DFT results

DFT-r2SCAN predicts that Pt_i in HfB2 (P6/mmm, hexagonal) (remark: not checked against measurements; may not be converged with the cell's size; it pushes an atom of B off its site) has a solution energy of Pt relative to bulk Pt of 8.11 eV.

DFT-r2SCAN predicts that the bound B–vacancy pair, with the vacancy on the Nb site, in Al3Nb (I4/mmm, tetragonal) (B neighbouring 4 Al and 1 Nb, vacancy creation included, B dissolved from rhombohedral α-B, Nb removed to its elemental phase) (remark: not checked against measurements; a site further from the vacancy may bind it more) has a solution energy without ZPE correction of 4.70 eV.